| formula | symmetry | case | measured | functional | remark | result |
|---|---|---|---|---|---|---|
| cubic Na3Sb | - | -1% uniaxial strain along [001] | unstrained Na3Sb (hexagonal, P63/mmc): density = 2.67 g/cm³ (calculated from crystal structure) | hybrid DFT (HSE06) | - | density 3.063 g/cm³; mean distance to the nearest neighbour 3.226 Å; shortest distance from Sb to its first shell of neighbours 3.226 Å; longest distance from Sb to its first shell of neighbours 3.226 Å; mean transverse strain 0.447 % |
| MgCdZnSe3 | P3m1 | - | - | hybrid DFT (HSE06) | - | density 4.649 g/cm³; mean distance to the nearest neighbour 2.535 Å; lattice constant a 4.193 Å; lattice constant c 10.30 Å; mean distance from the Cd site to its 4 nearest neighbours 2.626 Å |
| AgAlO2 | I-42d | - | - | DFT (r2SCAN) | - | density 5.475 g/cm³; mean distance to the nearest neighbour 1.920 Å; lattice constant a 4.981 Å; lattice constant c 8.158 Å; shortest distance from Ag to another atom 2.399 Å |
| tetragonal Ni8Al3C | P422 | - | - | DFT (r2SCAN) | - | density 7.008 g/cm³; mean distance to the nearest neighbour 2.174 Å; lattice constant a 5.182 Å; lattice constant c 4.964 Å; mean distance from the Ni site to its 12 nearest neighbours 2.546 Å |
| tetragonal ZnWO4 | I4_1/a | - | ZnWO4 (P2/c): density = 7.8 g/cm³ (experimental density) | r2SCAN+rVV10 | - | density 7.965 g/cm³; mean distance to the nearest neighbour 1.842 Å; lattice constant a 4.813 Å; lattice constant c 11.28 Å; mean distance from the W site to its 4 nearest neighbours 1.804 Å |
| monoclinic HfSnS3Se | Pm | - | - | r2SCAN+D3(BJ) | - | density 5.490 g/cm³; mean distance to the nearest neighbour 2.566 Å; lattice constant a 6.027 Å; lattice constant b 3.671 Å; lattice constant c 6.460 Å; β of the conventional cell 91.59 ° |
| cubic NiIr7 | Fm-3m | - | - | DFT (r2SCAN) | - | density 20.96 g/cm³; mean distance to the nearest neighbour 2.699 Å; lattice constant a 7.635 Å; mean distance from the Ni site to its 12 nearest neighbours 2.699 Å |
| Al2NP | P3m1 | - | - | DFT (r2SCAN) | - | density 2.737 g/cm³; mean distance to the nearest neighbour 2.040 Å; lattice constant a 3.485 Å; lattice constant c 11.42 Å; mean distance from the Al site to its first shell of neighbours 2.124 Å |
| MoTi | Pm-3m | - | - | DFT (r2SCAN) | - | density 7.621 g/cm³; mean distance to the nearest neighbour 2.730 Å; lattice constant a 3.153 Å; mean distance from the Ti site to its 8 nearest neighbours 2.730 Å |
| SrLuAuSTe2 | Cmcm | - | - | DFT (r2SCAN) | - | density 7.620 g/cm³; mean distance to the nearest neighbour 2.751 Å; lattice constant a 4.279 Å; lattice constant b 14.49 Å; lattice constant c 10.50 Å; mean distance from the Lu site to its 10 nearest neighbours 3.151 Å |
| rhombohedral Ag2Li2SrP2 | R-3m | - | - | DFT (r2SCAN) | - | density 4.837 g/cm³; mean distance to the nearest neighbour 2.667 Å; lattice constant a 4.356 Å; lattice constant c 23.77 Å; mean distance from the Ag site to its 11 nearest neighbours 2.825 Å |
| cubic Nb2CrMn | Fm-3m | +1% uniaxial strain along [001] | - | DFT (r2SCAN) | - | density 8.379 g/cm³; mean distance to the nearest neighbour 2.661 Å; shortest distance from Cr to its first shell of neighbours 2.661 Å; longest distance from Cr to its first shell of neighbours 2.661 Å; mean transverse strain -0.235 % |
| LiAg3Ge2O6 | P21 | - | - | hybrid DFT (HSE06) | - | density 5.782 g/cm³; mean distance to the nearest neighbour 1.887 Å; lattice constant a 4.702 Å; lattice constant b 10.35 Å; lattice constant c 6.751 Å; β of the conventional cell 91.11 ° |
| monoclinic Be2Si2Bi3Sb | C2 | - | - | DFT (r2SCAN) | - | density 6.435 g/cm³; mean distance to the nearest neighbour 2.515 Å; lattice constant a 13.35 Å; lattice constant b 5.970 Å; lattice constant c 5.948 Å; β of the conventional cell 116.4 ° |
| hexagonal TiRu3 | P6_3/mmc | - | - | DFT (r2SCAN) | doubtful: two programs disagree under PBEsol | density 10.42 g/cm³ |
| trigonal Ti2CuAl9 | P-3m1 | - | - | DFT (r2SCAN) | - | density 3.628 g/cm³; mean distance to the nearest neighbour 2.753 Å; lattice constant a 5.530 Å; lattice constant c 6.949 Å; mean distance from the Ti site to its 12 nearest neighbours 2.795 Å |